formula; symmetry; theory; formation energy [eV/atom]
CuNiPdO4; Imma; r2SCAN+U; -0.82